According to rev-vdW-DF2, CH2 adsorbed on Ru(0001) precovered with 1.9 (EtCp) per nm² (1.59 nm² cell) has a minimum bond length from adsorbed-species carbon to surface ruthenium of 2.06 Å, a minimum bond length from adsorbed-species hydrogen to surface ruthenium of 1.81 Å and a max. C-H bond length (adsorbate) of 1.22 Å.